Simulation summary

[r2SCAN meta-GGA] rhombohedral Al1 B4 Mg2 O1 (R-3m): density = 3.00 g/cc, formation energy with respect to competing phases = 145 meV/atom, cohesive energy E_c = 5.06 eV/atom, density of states at the Fermi level = 0.15 per eV per atom
[HSE06 hybrid DFT] tetragonal Ge1 Hf7 O32 Zr8 (P-42m), nonmagnetic calculation: mean atomic volume = 11.0 Å³ per atom
[HSE06 hybrid DFT] Ca6HfS8 (Fm-3m): maximum phonon frequency ω_max at Γ (HSE06, no NAC) = 312 cm-1, IR intensity of the strongest mode (HSE06) = 3284 km/mol per formula unit, summed intensity of all IR-active modes per unit volume with the HSE06 hybrid functional = 18.32 km/mol per Å³, HSE06 intensity of the strongest IR band as a share of the total IR intensity = 50 %
[AMSET without the carriers' screening of phonons (r2SCAN's bands fitted to HSE06's, with spin-orbit coupling)] triclinic Ga1 Se3 (P-1), temperature: 900, bands: hse06, carriers: holes, doping: 19: AMSET thermopower at 900 K for 10¹⁹ cm⁻³ hole doping = 446 uV/K
[r2SCAN meta-GGA] rhombohedral Ag1 Al1 Zn2 (R3m): mean atomic volume = 15.5 Å³ per atom
[r2SCAN meta-GGA] hexagonal N12 Na1 Si6 Ta1 W2 (P6_3/mcm): shear modulus G = 70 GPa, Young's modulus of elasticity = 175 GPa
[perturbation theory (r2SCAN)] Cd4SbP3 (Pc), temperature: 600, bands: hse06, carriers: holes, doping: 19: high-frequency dielectric constant ε_∞ used in the AMSET calculation = 15.7
[r2SCAN+rVV10] tetragonal Ag2 Co1 S4 Sn1 (I-4): net spin moment = 0.00 μB per atom
[r2SCAN+U] Hf2V2O9 (C2/m): theoretical energy gap = 3.34 eV
[DD-r2SCANH with spin-orbit coupling] tetragonal ordered Hg0.5Zn0.5O (I-4m2): offset of the lowest direct gap above the band gap computed with DD-r²SCANH = 0.67 eV
[r2SCAN meta-GGA] tetragonal Au1 Co3 Fe8 (P4/nmm): density = 9.41 g/cc, formation energy with respect to competing phases = 20 meV/atom, cohesive energy E_c = 4.69 eV/atom, density of states at the Fermi level = 0.41 per eV per atom
[r2SCAN meta-GGA] tetragonal ordered Ge0.8Si0.2 (P4_12_12): density = 4.68 g/cc, formation energy with respect to competing phases = 54 meV/atom, cohesive energy E_c = 3.98 eV/atom